DFT (r2SCAN) predicts that NaCaHCl2 [P4/nmm] has an energy of formation of -1.87 eV/atom.
DFT (r2SCAN) predicts that BeHgO₂ [I4̄2d, tetragonal] has an energy of formation of -1.54 eV/atom.
DFT (r2SCAN) predicts that V₃TaSnO₁₂ [R3c, rhombohedral] has an energy of formation of -2.52 eV/atom.
r2SCAN+rVV10 predicts that Bi₂Au₆Ba [Immm, orthorhombic] has an energy of formation of -0.20 eV/atom.